Calculated properties

compound & space group & method & atomic volume [A^3/atom] \\
\hline
orthorhombic MnCrOF$_2$ & Ibca, No. 73 & r²SCAN+U & 12.5 \\
TiPt3Sb5 & P21/c & r²SCAN+rVV10 & 21.6 \\
monoclinic CoThCl$_6$ & C2/c, No. 15 & r²SCAN+U+rVV10 & 24.9 \\
monoclinic Au$_2$O$_3$Se$_3$S & P2$_1$/c, No. 14 & r²SCAN+rVV10 & 19.7 \\